DFT-r2SCAN gives Rh_Pd substitutional defect in amorphous Pd80Si20 (site-averaged) (remark: not checked against measurements; a learned potential made the glass; some hops end in hardly any well; other atoms move most in some hops; some hops don't start from their lowest state; sites were chosen for an easy hop of the host's atom) a vacancy exchange barrier with a neighboring Pd vacancy of 0.26 eV.
PBEsol on r2SCAN geometries predicts that Mo on Pd's site in amorphous Pd80Si20 (mean over sites) (remark: not checked against measurements; a learned potential made the glass; the electronic state varies in some hops; only 2 sites gave a value; sites were chosen for an easy hop of the host's atom) has a vacancy exchange barrier with a neighboring Pd vacancy of 0.34 eV.